Ti4WCo3 in P4/mmm | MS0 | enthalpy of formation -0.31 eV per atom
Zn2ScSn in #123 | rSCAN | enthalpy of formation -0.38 eV per atom
Ta2O3 in #15 | PBEsol | enthalpy of formation -2.32 eV per atom
CsMgZn3As3 in #25 | LDA (remark: doubtful: it includes the strain energy of another functional's geometry) | enthalpy of formation -0.38 eV per atom
Ta3Nb5AlGaGe2 in #1 | r2SCAN+SOC | enthalpy of formation -0.36 eV per atom
MgZnHfTiN4 in #10 | RPA@r2SCAN | enthalpy of formation -1.21 eV per atom
La2Ag6AlGa3 in #187 | HSE06 | enthalpy of formation -0.29 eV per atom
Cd2HgS2Te in #156 | PBEsol | enthalpy of formation -0.39 eV per atom